Calculated properties

When Gd3SbO3 (space group #12) is calculated with SevenNet-l3i5 (machine-learned potential) (remark: not the ground state), the energy of formation is -2.82 eV per atom.